SnHf3 in I4/mmm, species: F2 N2 O2; DFT (r2SCAN); −ΔE_rxn for F2 uptake 10.19 eV per molecule; first-step F2 uptake by mass 15.5 %; −ΔE_rxn for N2 uptake 8.56 eV per molecule; first-step N2 uptake by mass 0.5 %; −ΔE_rxn for O2 uptake 12.10 eV per molecule; first-step O2 uptake by mass 0.5 %